{"formula": "GaAl₂PN₄", "sg": "I4̄2m, tetragonal", "xc": "PET-MAD-S 1.6 (machine-learned potential)", "remark": "doubtful: it relaxed to a cell whose proportions differ from the given one's by over 8%", "formation energy [eV/atom]": -0.8}
{"formula": "MgCd2Te3", "sg": "P3m1", "xc": "DFT (r2SCAN)", "remark": "doubtful: it includes the strain energy of another functional's geometry", "formation energy [eV/atom]": -0.7}